DFT results

1. Ga₃BNAs₃ (Cm): PET-OMat-S (machine-learned potential) Voigt–Reuss–Hill shear modulus 44.51 GPa, isotropic Young's modulus in the Voigt–Reuss–Hill (VRH) scheme 110.9 GPa, VRH Poisson's ratio 0.246, longitudinal wave speed cL in a polycrystal 5.032 km s⁻¹, transverse sound velocity vt of the polycrystalline aggregate 2.919 km s⁻¹, Debye temperature derived from elastic moduli 366.4 K
2. IrNiMoHg (I4/mmm): PET-OMat-S (machine-learned potential) Voigt–Reuss–Hill shear modulus 67.21 GPa, isotropic Young's modulus in the Voigt–Reuss–Hill (VRH) scheme 179.9 GPa, maximum phonon frequency at Γ (simulation cell) 221.7 cm^-1, energy relative to the composition-weighted average of HgMoIr₂ and HgMoNi₂ in their P4/mmm forms -5.559 meV/atom, VRH Poisson's ratio 0.338, longitudinal wave speed cL in a polycrystal 4.326 km s⁻¹
3. In₂Ti₆O (P3̄m1): MACE-MPA-0 (machine-learned potential) (remark: doubtful: the cell is unstable against strain in DFT) Voigt–Reuss–Hill shear modulus 57.44 GPa, isotropic Young's modulus in the Voigt–Reuss–Hill (VRH) scheme 149.3 GPa, elastic stiffness constant C11 191.6 GPa, elastic stiffness constant C12 91.87 GPa, elastic stiffness constant C13 78.82 GPa, elastic stiffness constant C33 237.4 GPa
4. CuCoTiSe4 (Imma): PET-OMat-S (machine-learned potential) Voigt–Reuss–Hill shear modulus 27.36 GPa, isotropic Young's modulus in the Voigt–Reuss–Hill (VRH) scheme 73.86 GPa, maximum phonon frequency at Γ (simulation cell) 276.2 cm^-1, VRH Poisson's ratio 0.350, longitudinal wave speed cL in a polycrystal 4.487 km s⁻¹, transverse sound velocity vt of the polycrystalline aggregate 2.156 km s⁻¹
5. TiTaMo4 (Cmmm): EAM (force field) Voigt–Reuss–Hill shear modulus 98.82 GPa, isotropic Young's modulus in the Voigt–Reuss–Hill (VRH) scheme 258.1 GPa, VRH Poisson's ratio 0.306, longitudinal wave speed cL in a polycrystal 5.804 km s⁻¹, transverse sound velocity vt of the polycrystalline aggregate 3.070 km s⁻¹, Debye temperature derived from elastic moduli 404.0 K
6. Ag₂BaF₁₂ (P4̄m2): PET-MAD-S 1.6+D3(BJ) (machine-learned potential) Voigt–Reuss–Hill shear modulus 9.30 GPa, isotropic Young's modulus in the Voigt–Reuss–Hill (VRH) scheme 24.59 GPa, elastic stiffness constant C11 30.92 GPa, elastic stiffness constant C12 20.56 GPa, elastic stiffness constant C13 15.73 GPa, elastic stiffness constant C33 41.48 GPa
7. K₂N₂F (C2/m): PET-MAD-S 1.6 (machine-learned potential) Voigt–Reuss–Hill shear modulus 13.90 GPa, isotropic Young's modulus in the Voigt–Reuss–Hill (VRH) scheme 35.41 GPa, VRH Poisson's ratio 0.274, longitudinal wave speed cL in a polycrystal 4.424 km s⁻¹, transverse sound velocity vt of the polycrystalline aggregate 2.470 km s⁻¹, Debye temperature derived from elastic moduli 311.0 K
8. MoLa₆O₁₂ (R3̄): PBEsol Voigt–Reuss–Hill shear modulus 53.84 GPa, isotropic Young's modulus in the Voigt–Reuss–Hill (VRH) scheme 142.2 GPa, elastic stiffness constant C11 205.2 GPa, elastic stiffness constant C12 107.3 GPa
9. AlFeCu₂O₄ (P3̄m1): PBEsol (remark: doubtful) Voigt–Reuss–Hill shear modulus 61.48 GPa, isotropic Young's modulus in the Voigt–Reuss–Hill (VRH) scheme 166.5 GPa, elastic stiffness constant C11 237.0 GPa, elastic stiffness constant C12 125.8 GPa, elastic stiffness constant C13 138.0 GPa, elastic stiffness constant C33 558.2 GPa
10. Ni₅Co₂Fe₃ (P3m1): SevenNet-l3i5 (machine-learned potential) Voigt–Reuss–Hill shear modulus 88.19 GPa, isotropic Young's modulus in the Voigt–Reuss–Hill (VRH) scheme 233.7 GPa, elastic stiffness constant C11 362.0 GPa, elastic stiffness constant C12 192.6 GPa, elastic stiffness constant C13 120.8 GPa, elastic stiffness constant C33 412.9 GPa
11. MgCdPt4Ga2 (Cmmm): PET-MAD-S 1.6 (machine-learned potential) (remark: doubtful: the cell is unstable against strain in DFT) Voigt–Reuss–Hill shear modulus 23.55 GPa, isotropic Young's modulus in the Voigt–Reuss–Hill (VRH) scheme 67.25 GPa, VRH Poisson's ratio 0.428, longitudinal wave speed cL in a polycrystal 3.638 km s⁻¹, transverse sound velocity vt of the polycrystalline aggregate 1.292 km s⁻¹, Debye temperature derived from elastic moduli 175.1 K
12. Ga₃Al₃P₅As (P1): HSE06 Voigt–Reuss–Hill shear modulus 52.34 GPa, isotropic Young's modulus in the Voigt–Reuss–Hill (VRH) scheme 130.7 GPa, energy relative to the composition-weighted average of Ga₆P₅As and Al₆P₅As in their C2 forms 2.904 meV/atom, VRH Poisson's ratio 0.248, Vickers hardness HV from an empirical formula 7.903 GPa, longitudinal wave speed cL in a polycrystal 6.734 km s⁻¹